{"compound": "Y4Sb3Se", "space_group": "Pmm2", "method": "r2SCAN", "a-axis lattice constant [Å]": 4.300, "b lattice parameter [Å]": 7.334, "c-axis lattice parameter [Å]": 7.447, "volumetric mass density [g/cm3]": 5.655, "mean nearest-neighbour distance [Å]": 3.073}
{"compound": "LaAlSiO5", "space_group": "C2/c", "method": "LAK", "absorption edge at α = 10 μm⁻¹ [eV]": 6.189, "reflectivity at 589 nm [%]": 8.700, "optical constant n at 589 nm": 1.837, "imaginary part of the refractive index at 589 nm": 0.000, "optical constant n at 193 nm": 2.261, "imaginary part of the refractive index at 193 nm": 0.202}
{"compound": "VMoNi14", "space_group": "Imm2", "method": "r2SCAN", "electronic DOS in a window of about ±0.4 eV centered on the Fermi energy [states/eV per atom]": 1.449}
{"compound": "ordered InP0.8Sb0.2", "space_group": "I-4m2", "system": "-1.5% uniaxial strain along [001]", "method": "PBEsol", "average volume per atom [Å³/atom]": 27.0}